* Ge (germanium), point defect Mn$_{Ge}$, most stable configuration of each charge state: HSE06 (0/-1) charge transition level above the VBM at -1.5% hydrostatic volume change 0.167 eV, (0/-1) charge transition level above the VBM at +1.5% hydrostatic volume change 0.152 eV, thermodynamic transition level 0/-1 above the valence band edge for -2% biaxial strain on (001), in the most stable defect orientation 0.162 eV, ε(0/-1) − E$_{VBM}$ for the lowest-energy orientation under [110] uniaxial stress at +1% strain 0.140 eV
* Si (silicon), Zn$_{Si}$–B$_{Si}$, most stable configuration of each charge state: HSE06 (remark: the pair may not be bound) (-1/-2) charge transition level above the VBM at -1.5% hydrostatic volume change 0.777 eV, (-1/-2) charge transition level above the VBM at +1.5% hydrostatic volume change 0.872 eV, thermodynamic transition level -1/-2 above the valence band edge for -2% biaxial strain on (001), in the most stable defect orientation 0.668 eV, thermodynamic transition level -1/-2 above the valence band edge for +2% biaxial strain on (001), in the most stable defect orientation 0.745 eV, ε(-1/-2) − E$_{VBM}$ for the lowest-energy orientation under [110] uniaxial stress at -1% strain 0.740 eV, ε(-1/-2) − E$_{VBM}$ for the lowest-energy orientation under [110] uniaxial stress at +1% strain 0.805 eV